First-principles data

CrIr2Rh(100) slab (I4/mmm), 7.5 Å film by PET-OMat-S (machine-learned potential) => surface energy σ 2.92 J/m2
ZrAuIn(10-10) slab (P-62m), 6.2 Å film by r2SCAN+SOC (remark: doubtful: it includes the strain energy of another functional's geometry) => surface energy σ 1.59 J/m2
HfCo4Ge6 (I-42m), (100) surface, 9.2 Å film by HSE03 (remark: doubtful: it includes the strain energy of another functional's geometry) => surface energy σ 1.76 J/m2
Sc6PAs5(010) slab (C2/m), 11.4 Å film by DFT (r2SCAN) => surface energy σ 1.45 J/m2
LiSb3O4Cl2(110) slab (Amm2), 7.5 Å film by DFT-PBEsol => surface energy σ 0.42 J/m2
HfPdSb(010) slab (Pnma), 10.9 Å film by BLYP (remark: doubtful: it includes the strain energy of another functional's geometry) => surface energy σ 0.48 J/m2
SrZnOTe(11-20) slab (P63mc), 8.3 Å film by r2SCAN+D4 => surface energy σ 0.57 J/m2
Pd6Ge2As (P-62m), (10-10) surface, 11.9 Å film by r2SCAN+rVV10 => surface energy σ 1.68 J/m2
CoPSe(100) slab (Pca21), 11.0 Å film by r2SCAN+rVV10 => surface energy σ 1.42 J/m2
CaMg2Cu4(100) slab (I4/mcm), 7.7 Å film by DFT-PBEsol => surface energy σ 1.07 J/m2
ordered In0.6Al0.4Sb(100) slab (I-4m2), 9.0 Å film by r2SCAN+D3(BJ) => surface energy σ 0.62 J/m2
RbLiCd3O4 (Cm), (010) surface, 5.5 Å film by DFT (r2SCAN) (remark: doubtful: it includes the strain energy of another functional's geometry) => surface energy σ 0.85 J/m2
MoIr3Al2 (P4/mmm), (101) surface, 13.8 Å film by r2SCAN+SOC => surface energy σ 2.78 J/m2
Ag2Cr2SiS6 (C2/m), (010) surface, 5.1 Å film by PET-OMat-S (machine-learned potential) (remark: not the ground state) => surface energy σ 0.61 J/m2
MoPt5(100) slab (Cmmm), 7.8 Å film by DFT-PBEsol => surface energy σ 2.42 J/m2
AuAg5(10-10) slab (P-62m), 12.9 Å film by EAM (force field) => surface energy σ 1.04 J/m2
Hg3SSe2(100) slab (Cmc21), 19.2 Å film by LAK (remark: doubtful: it includes the strain energy of another functional's geometry) => surface energy σ 0.17 J/m2
PdCrO4(110) slab (I41md), 6.7 Å film by DFT-PBEsol => surface energy σ 0.50 J/m2
Mg5Pd4Sn(110) slab (P4/mmm), 6.6 Å film by DFT-PBEsol => surface energy σ 1.14 J/m2
Ag2SnTe3(100) slab (Cmc21), 13.5 Å film by HISS (remark: doubtful: it includes the strain energy of another functional's geometry) => surface energy σ 0.15 J/m2
Nb6Mo5Al (Immm), (001) surface, 20.3 Å film by DFT-PBEsol => surface energy σ 2.91 J/m2
Cd3S2Te(100) slab (Imm2), 4.3 Å film by DFT (r2SCAN) => surface energy σ 0.30 J/m2
MgIn4Ga4 (I4/mmm), (001) surface, 9.4 Å film by DFT (r2SCAN) (remark: doubtful: it includes the strain energy of another functional's geometry) => surface energy σ 0.36 J/m2
Cs2HgSnTe4(100) slab (I-42m), 4.5 Å film by hybrid DFT (HSE06) => surface energy σ 0.15 J/m2